Formula & Symmetry & Case & Theory & Result \\
\hline
francium radium niobium sulfide (FrRaNbS$_{4}$) & P2$_{1}$/m & - & r2SCAN+rVV10 & V/N 33.0 Å3/atom \\
C$_{10}$H$_{8}$Br$_{4}$Cu$_{2}$S$_{8}$ & P2$_{1}$/c & - & r2SCAN+rVV10 & Cu 3d projected DOS at the Fermi level (states/eV per Cu atom) 1.59; C 2p projected DOS at the Fermi level (states/eV per C atom) 0.029; H 1s projected DOS at the Fermi level (states/eV per H atom) 0.001; S 3p projected DOS at the Fermi level (states/eV per S atom) 0.070; Br 4p projected DOS at the Fermi level (states/eV per Br atom) 0.48 \\
BeHgTe2 & Pmc2_1, No. 26 & - & r2SCAN+rVV10 & V/N 27.9 Å3/atom \\
potassium cerium telluride (KCeTe$_{2}$) & R$\bar{3}$m & - & r2SCAN+rVV10 & pressure derivative of the band gap -12.6 meV/GPa; calculated volume deformation potential of the band gap a$_{V}$ 0.36 eV; calculated a$_{V}$ (lowest direct gap) 0.36 eV; fractional change in magnetic moment per fractional change in volume 0.09; bulk modulus of elasticity 28.7 GPa \\
Hf-Co-Ru compound Hf$_{4}$Co$_{3}$Ru & I4/mmm & - & r²SCAN & minimum Hf–Co interatomic distance 2.75 Å; minimum Hf–Ru interatomic distance 2.77 Å \\
IrInGe & P4/nmm & - & r²SCAN & unscreened Drude plasma energy 6.32 eV; minimum unscreened ħω_p over polarizations 5.64 eV; energy of the lowest plasmon mode 14.98 eV; LSPR quality factor −ε′/ε″ (λ = 633 nm) 0.54; α$_{s}$ (opaque sample) 34 %; visible light transmittance of a 10 nm film 38 % \\
Ni-Ag-Au compound NiAgAu & P4/nmm & - & r²SCAN & interband part of Im ε(ω) at a photon energy of 0.5 eV 40; interband part of Im ε(ω) at a photon energy of 0.75 eV 32; interband part of Im ε(ω) at a photon energy of 1 eV 30; interband part of Im ε(ω) at a photon energy of 1.25 eV 26; interband part of Im ε(ω) at a photon energy of 1.5 eV 22; interband part of Im ε(ω) at a photon energy of 2 eV 12 \\
Ag(O2)F & C2221 & - & r²SCAN & per-atom electron population of the occupied Ag(4d) states 9.7; occupied Ag 4d band center relative to the valence band maximum -1.59 eV; per-atom electron population of the occupied O(2p) states 3.9; occupied O 2p band center relative to the valence band maximum -5.80 eV; per-atom electron population of the occupied F(2p) states 5.7; occupied F 2p band center relative to the valence band maximum -3.00 eV \\
LaYS3 & Pnma & - & r²SCAN & second-order elastic constant C$_{11}$ 102 GPa; second-order elastic constant C$_{12}$ 60.5 GPa; second-order elastic constant C$_{13}$ 64.5 GPa; second-order elastic constant C$_{22}$ 158 GPa; second-order elastic constant C$_{23}$ 55.7 GPa; second-order elastic constant C$_{33}$ 108 GPa \\
NaAc4Co3O12 & Im-3 & - & r2SCAN+U & ε$_{1}$ at 633 nm 4.2; ε$_{2}$ at 633 nm 2.0 \\
Mg-Zr-Ru-Sn compound MgZrRuSn & F$\bar{4}$3m & Mössbauer signal from 119Sn nuclei & r²SCAN & δ$_{IS}$ (Sn, rel. to CaSnO$_{3}$ or SnO$_{2}$) 1.27 mm/s; quadrupole splitting (QS) at the Sn site 0.00 mm/s \\
C$_{14}$H$_{18}$Cu$_{2}$N$_{2}$O$_{14}$ & P$\bar{1}$ & - & r2SCAN+rVV10 & second-order elastic constant C$_{11}$ 78.8 GPa; second-order elastic constant C$_{12}$ 32.8 GPa; second-order elastic constant C$_{13}$ 27.3 GPa; second-order elastic constant C$_{22}$ 32.7 GPa; second-order elastic constant C$_{23}$ 24.7 GPa; second-order elastic constant C$_{33}$ 36.0 GPa \\
NaIn2AcBr6 & R3 & - & r2SCAN+rVV10 shifted to the HSE06 gap & index of refraction at 589 nm for light polarized perpendicular to the c-axis 2.03; RI at 589 nm (along c) 2.00 \\
Sc-Rh-Au compound Sc$_{2}$Rh$_{2}$Au & P4/mbm & - & r²SCAN & mean Sc Bader volume 10.3 Å³; mean Rh Bader volume 21.2 Å³; mean Au Bader volume 23.8 Å³ \\
Mg-Rh-Ga-Al compound Mg$_{4}$Rh$_{2}$GaAl & P$\bar{6}$m2 & - & r²SCAN & wavelength of the reflectance dip 610 nm; R at the reflectance dip 51 % \\
thallium osmium chloride (TlOsCl$_{5}$) & P$\bar{1}$ & - & r2SCAN+rVV10 & VB effective density of states at 300 K 2.2e+20 cm⁻³; energy separation to the next valence band of the same spin 0.37 eV; E$_{VBM}$ − E$_{VBM}$(opposite spin) 0.05 eV \\
Y2Zn5Al & Cmcm & - & r²SCAN & reflectance (λ = 450 nm) 46 %; reflectance (λ = 550 nm) 51 %; reflectance (λ = 633 nm) 56 %; reflectance (λ = 650 nm) 58 % \\
Mo-Cr-Rh compound MoCr$_{3}$Rh$_{4}$ & I4/mmm & - & r²SCAN & formation energy -0.14 eV/atom \\
sodium thorium plutonium selenide (Na$_{3}$ThPu$_{2}$Se$_{6}$) & C2/m & - & r2SCAN+rVV10 & per-atom electron population of the occupied Th(6d) states 2.3; per-atom electron population of the occupied Th(5f) states 0.6; occupied Th 5f band center relative to the Fermi level -3.10 eV; per-atom electron population of the occupied Pu(6d) states 1.9; per-atom electron population of the occupied Pu(5f) states 5.6; occupied Pu 5f band center relative to the Fermi level -0.91 eV \\
CoLi$_{3}$NaTeO$_{6}$ & C2 & - & r2SCAN+U & hole effective mass along the b axis 2.2 m₀; effective mass of holes at 5° to the a-axis 3.6 m₀; m$_{h}$* (5° from c*) 15 m₀ \\
barium silver iron oxide (Ba$_{3}$AgFe$_{2}$O$_{9}$) & P$\bar{3}$m1 & - & r2SCAN+U & V/N 12.9 Å3/atom \\
EuMgC$_{2}$O$_{6}$ & R$\bar{3}$ & - & r2SCAN with spin–orbit coupling & spin-only saturation magnetization μ₀M_s 0.71 T \\
Cu3Se2 & R3m & - & r²SCAN & wavelength of the reflectance dip 700 nm; R at the reflectance dip 6 % \\
Y-Zn compound YZn$_{5}$ & P6/mmm & - & r²SCAN & 400–700 nm absorption cross section per volume of a sphere in water in the small-particle limit 11 μm²/μm³; 700–1350 nm absorption cross section per volume of a sphere in water in the small-particle limit 6.1 μm²/μm³ \\
Sc4Cu3Al & P4/mmm & - & r²SCAN & L* value 71; a* (CIELAB colour) 2; CIE b* 3; CIELAB chroma C* 4 \\
Ba4SrF10 & I4/m & - & r2SCAN with spin–orbit coupling & VB spin splitting 0.00 meV; α (VB spin splitting) 0.00 eV Å; conduction-band spin splitting 0.00 meV; conduction-band spin-splitting constant α 0.00 eV Å \\
yttrium copper silicide (YCuSi) & I4$_{1}$md & - & r²SCAN & per-atom electron population of the occupied Y(4d) states 2.1; occupied Y 4d band center relative to the Fermi level -2.32 eV; per-atom electron population of the occupied Cu(3d) states 9.7; occupied Cu 3d band center relative to the Fermi level -3.65 eV; per-atom electron population of the occupied Si(3p) states 3.4; occupied Si 3p band center relative to the Fermi level -2.58 eV \\
rubidium mercury scandium chloride (RbHgScCl$_{6}$) & P$\bar{3}$1c & - & r2SCAN+rVV10 & calculated spin-orbit-corrected direct band-gap energy 3.11 eV \\
Cd$_{2}$AsCl$_{2}$ & P2$_{1}$/c & - & r2SCAN+rVV10 & B/G ratio 2.66; longitudinal sound velocity 3.53 km s⁻¹; shear wave velocity 1.77 km s⁻¹; average speed of sound 1.98 km s⁻¹; θ$_{Debye}$ 201 K; minimum lattice thermal conductivity κ$_{min}$ 0.45 W/(m·K) \\
Ba(SCN)Cl·H2O & Pnma & - & r²SCAN & non-SOC r2SCAN band gap 5.31 eV \\
barium ruthenium iridium oxide (BaRuIrO$_{6}$) & P312 & - & r²SCAN & total magnetic moment per atom 0.00 μ_B/atom \\
magnesium indium gallium oxide (MgInGaO$_{4}$) & R3m & - & r2SCAN with spin–orbit coupling & VB spin splitting 5 meV; conduction-band spin splitting 0.00 meV \\